- AsSbBr3I3, sheet: PBE (remark: doubtful) ionization potential 6.7 eV
- Ba<sub>2</sub>HFCl<sub>2</sub> (P-4m2): PBE volume 24 Å³ per atom
- 3C-germanium carbide, P on the C site, 6.25% P doping: PBEsol+D3(BJ) (remark: doubtful) net spin moment of the cell 0.032 μB, largest spin moment on one atom 0.001 μB
- TaNbW2S8 (Pmm2), Bi substituting for S (next to 1 Ta and 2 W), 12.5% Bi: PBE+D3(BJ) lattice constant a 3.202 Å, lattice constant b 12.60 Å, lattice constant c 5.601 Å, mean distance from the doped site to its 3 nearest neighbours 3.014 Å, change in volume per atom 4.244 %
- ordered GaS<sub>0.5</sub>Se<sub>0.5</sub> (P-6m2): r²SCAN+D3(BJ) shear modulus (Hill average) 20.79 GPa, Young's modulus (Hill average) 51.64 GPa, elastic constant C11 112.9 GPa, elastic constant C12 29.79 GPa, elastic constant C13 9.99 GPa, elastic constant C33 33.22 GPa
- MgZnSiO4 (Imma), Sb substituting for Si, 1 in 4: PBE (remark: doubtful) net spin moment of the cell 0.375 μB, largest spin moment on one atom 0.073 μB
- ordered Sn<sub>1.5</sub>Ge<sub>1.5</sub>N<sub>4</sub> (Pm): LDA computed widest gap near the Fermi level 0.892 eV, computed gap between filled and empty levels 0.892 eV
- ordered Sc<sub>0.5</sub>Al<sub>0.5</sub>N (Pmn2<sub>1</sub>): PBEsol density 3.567 g/cm³, mean distance to the nearest neighbour 1.966 Å, lattice constant a 3.386 Å, lattice constant b 6.096 Å, mean distance from Sc to its 4 nearest neighbours 2.122 Å
- InS (indium(II) sulfide) (P-6m2), freestanding sheet, 2L: LDA ionization potential 6.3 eV
- SnSi<sub>5</sub>Ge<sub>6</sub> (Pm), neutral Si vacancy (site 5 of 5), supercell size: 24 atoms: PBE computed gap between filled and empty levels 0.000 eV
- wurtzite InN (P63mc), neutral In vacancy, 36-atom cell: LDA net spin moment of the cell 2.985 μB, largest spin moment on one atom 0.745 μB
- ordered Mg<sub>0.5</sub>Zn<sub>0.5</sub>O (R3m), neutral O vacancy (next to 1 Mg and 3 Zn), in-plane biaxial strain of +3%, (0001) orientation (pseudocubic {111}), 28-atom simulation cell, elemental phases as reference: AM05 (remark: doubtful: it includes the strain energy of another functional's geometry) defect formation energy 4.7 eV
- Be<sub>2</sub>YNbSi<sub>2</sub> (P-3m1), neutral Be on the Si site, supercell size: 24 atoms: r²SCAN density of states within about 0.4 eV of the Fermi level 0.267 states/eV per atom
- HfTiSi2 (Pmn21): optB88-vdW computed band gap 0.0 eV
- manganese aluminum oxide spinel (Fd-3m), neutral Al vacancy, 28-atom supercell, elemental reference states: LDA (remark: doubtful: it includes the strain energy of another functional's geometry) defect formation energy 7.4 eV
- ordered Cs<sub>0.75</sub>K<sub>0.25</sub>AgO (Imm2): mBJ mean electron mass 0.53 electron masses
- WMoTe4 (Pmma), neutral Te interstitial, 24-atom cell: LDA computed gap between filled and empty levels 0.000 eV
- ordered K<sub>0.8</sub>Na<sub>0.2</sub>Cl (I4/m), neutral K vacancy, 30-atom supercell, elemental reference states: MACE-MPA-0+D3(BJ) (machine-learned potential) defect formation energy 3.7 eV
- ThCo<sub>2</sub>Si<sub>2</sub>(100) slab (I4/mmm), 8.0 Å thin film: r²SCAN net moment 0.0 μB per atom
- ordered Sn<sub>0.125</sub>Si<sub>0.375</sub>Ge<sub>0.5</sub> (Pmm2), In on the Si site (site 2 of 2), 8.33% In doping: LDA computed gap between filled and empty levels 0.000 eV
- ordered Mg<sub>0.2</sub>Hg<sub>0.8</sub>Te (F222), Ga on the Hg site (site 1 of 2), 1 of 12 replaced: PBEsol substitution energy 0.2 eV
- TiNbO<sub>4</sub> (Cmmm): PBEsol density of states within about 0.2 eV of the Fermi level 0.573 states/eV per atom
- CuAl<sub>3</sub>(111) slab (Pm-3m), 11.4 Å thin film: EAM (force field) surface energy 1.1 J/m²
- In2GaSe3 (P1): HSE06@PBE computed smallest direct gap 1.210 eV